DFT results

AgAl in Pmmn, +2.4% equibiaxial strain in (010)
functional: PBE
lowest optical phonon frequency at Γ (imaginary shown as negative): 93.12 1/cm